Calculated properties

Compound & Space group & System & Functional & Remark & Result \\
\hline
LaRh6Si3Sb & P-6m2, hexagonal & Al atom occupying a Si lattice site, 1 in 9 & r2SCAN+SOC & - & DOS within ~0.4 eV of EF 0.392 states/eV per atom \\
TiNi4Cu3 & Fmmm, orthorhombic & Ta atom occupying a Ti lattice site, 1 in 4 & DFT (LDA) & - & DOS within ~0.4 eV of EF 0.609 states/eV per atom \\
SrAg2Al5 & Immm & Au substituting for Ag, 1 in 8 & AM05 & - & DOS within ~0.4 eV of EF 0.300 states/eV per atom \\
InCoTiSe3 & P21/m, monoclinic & - & DFT-PBEsol & - & DOS within ~0.4 eV of EF 0.510 states/eV per atom; spin polarisation in the vicinity of the Fermi level -23.63 %; largest local magnetic moment (spin contribution) 1.058 Bohr magnetons \\
Cu2ZnGeS2Te2 & Fmm2 & neutral Zn-on-Te antisite, 32-atom cell & r2SCAN+SOC & - & DOS within ~0.4 eV of EF 0.141 states/eV per atom \\
ScPd14Ag & P4/mmm, tetragonal & neutral Pd monovacancy (site 4 of 5), 32-atom cell & optB88-vdW & - & DOS within ~0.4 eV of EF 1.222 states/eV per atom \\
gamma2-Mn5Al8 & - & - & r2SCAN+rVV10 & - & DOS within ~0.4 eV of EF 0.476 states/eV per atom; spin polarisation in the vicinity of the Fermi level -23.84 %; largest local magnetic moment (spin contribution) 3.363 Bohr magnetons \\
MnFe2Ni & P3m1, trigonal & neutral antisite Fe on the Ni sublattice, 36-atom cell & DFT-r2SCAN & doubtful: the cells may differ in a second way, such as a distortion that only some of them made, so their differences needn't come from the stated change & DOS within ~0.4 eV of EF 0.829 states/eV per atom; spin polarisation in the vicinity of the Fermi level -61.20 % \\
Ti2TaRu4Al & R3m, rhombohedral & - & BEEF-vdW & - & DOS within ~0.4 eV of EF 0.189 states/eV per atom \\
Pd3Au4Cu & C2/m, monoclinic & - & SCAN+rVV10 & doubtful: the average over energy may be far from the value at the Fermi level itself, and can even change the other way & DOS within ~0.4 eV of EF 0.535 states/eV per atom \\
Ba2SrAg6 & P-31m, trigonal & neutral H in an interstitial position, 27-atom cell & r2SCAN+D3(BJ)-ATM+SOC & - & DOS within ~0.4 eV of EF 0.369 states/eV per atom \\
MgTiRh4Zn2 & P4/mmm & Al substituting for Zn (site 1 of 2), 1 in 8 & DFT-PBEsol & - & DOS within ~0.4 eV of EF 0.378 states/eV per atom \\
Y4ScSe7 & Cm & neutral Y vacancy (site 2 of 4), 36-atom cell & DFT (LDA) & - & DOS within ~0.4 eV of EF 0.025 states/eV per atom \\
CaCuO2 & P4/mmm, tetragonal & - & DFT (LDA) & - & DOS within ~0.4 eV of EF 0.200 states/eV per atom \\
Si5C & Cmc21, orthorhombic & neutral F in an interstitial position, 60-atom cell & DFT (LDA) & - & DOS within ~0.4 eV of EF 0.097 states/eV per atom \\
WRu6Al5 & Cmmm & - & mBEEF & - & DOS within ~0.4 eV of EF 0.513 states/eV per atom \\